{"formula": "Ti4InGeC2", "sg": "#187", "case": "point defect V_In⁰, 32-atom simulation cell", "xc": "r2SCAN+rVV10", "near-Fermi-level density of states (DOS, window half-width ≈ 0.4 eV) [states/eV per atom]": 0.485}
{"formula": "Zr6AlN (11-20) surface", "sg": "#148", "case": "12.6 Å thin film", "xc": "r2SCAN", "surface energy [J/m²]": 1.9}
{"formula": "Sr5Ga2", "sg": "#15", "xc": "optB88-vdW", "remark": "doubtful: it includes the strain energy of another functional's geometry", "formation energy from the elements [eV atom⁻¹]": -0.3}
{"formula": "Pd2Sn", "sg": "Pnma", "case": "(010) surface, 6.5 Å film", "xc": "r2SCAN", "vacuum work function [eV]": 4.6}
{"formula": "Mg2Pd5PtB", "sg": "#107", "xc": "HSE06", "remark": "doubtful: it includes the strain energy of another functional's geometry", "formation energy from the elements [eV atom⁻¹]": -0.8}
{"formula": "VMn3Te8", "case": "neutral antisite vanadium on the manganese sublattice in a sheet, 36-atom simulation cell", "xc": "GAM", "vacuum work function [eV]": 4.8}
{"formula": "NiSi (nickel monosilicide)", "sg": "#59", "case": "point defect Ga_Ni, substitution level 1/16", "xc": "rev-vdW-DF2", "remark": "doubtful: it includes the strain energy of another functional's geometry", "substitutional energy [eV]": 2.9}
{"formula": "LiSnS2 (10-10) surface", "sg": "#166", "case": "4.3 Å thin film", "xc": "HSE06", "remark": "doubtful: it includes the strain energy of another functional's geometry", "surface energy [J/m²]": 0.2}
{"formula": "LaAs2", "sg": "P21/c", "case": "(010) surface, 6.8 Å film", "xc": "rev-vdW-DF2", "vacuum work function [eV]": 4.2}
{"formula": "La2NSeF", "sg": "#12", "xc": "LDA", "theoretical direct gap Eg,dir [eV]": 2.236}
{"formula": "SrRhZn (010) surface", "sg": "#62", "case": "9.0 Å thin film", "xc": "HSEsol+SOC", "vacuum work function [eV]": 3.0}
{"formula": "HfAgZn", "sg": "#129", "case": "point defect Ag_Hf⁰, 24-atom simulation cell", "xc": "r2SCAN", "near-Fermi-level density of states (DOS, window half-width ≈ 0.4 eV) [states/eV per atom]": 0.502}
{"formula": "Ti8C3P2N3", "sg": "P-3m1", "case": "S substituting for P, 16.7% S", "xc": "HSE06", "near-Fermi-level density of states (DOS, window half-width ≈ 0.4 eV) [states/eV per atom]": 0.230}
{"formula": "CaPd2GeSi", "sg": "#107", "case": "point defect Sn_Si, substitution level 1/5", "xc": "PBEsol", "near-Fermi-level density of states (DOS, window half-width ≈ 0.4 eV) [states/eV per atom]": 0.503}
{"formula": "Au4Ag3In2", "sg": "C2/m", "case": "(100) surface, 8.8 Å film", "xc": "r2SCAN+SOC", "surface energy [J/m²]": 0.9}
{"formula": "Ti2TaMo3 (110) surface", "sg": "#99", "case": "6.7 Å thin film", "xc": "BEEF-vdW", "vacuum work function [eV]": 4.7}